Simulation summary

We ran r2SCAN on SrAlSiH (P3m1, #156) and found that its ε_s is 17.3.